According to RPBE//rev-vdW-DF2, the bond scission of adsorbed CH₃CH₂CH₂ that gives CH₃CH₂CH* and H* on molybdenum (321) has a transition-state energy relative to the adsorbed reactant of 0.87 eV.
At the RPBE//rev-vdW-DF2 level, Ti(NH)F₂* → TiNF₂* + H* on N/Ti-terminated TiN(100) shows a transition-state energy relative to the adsorbed reactant of 1.44 eV.